Calculated properties

## MgTe2 in Pnnm
HSEsol results
theoretical Eg (direct): 1.42 eV
theoretical band gap with SOC: 1.39 eV
volumetric mass density: 5.26 g/cm³
signed distance to the hull of all other phases (positive above): 47 meV/atom

## RbSbS3 in P21
r2SCAN+rVV10 results
ΔEf: -0.7 eV/atom

## HoNi6Pt24Pb in P4/mmm
DFT-r2SCAN results
remark: 4f moments left out; the magnetic order is undecided
net spin moment: 0.3 μB/atom

## Sr3Y8CrF32 in Cm
r2SCAN0 results
cell volume per atom: 13 A^3/atom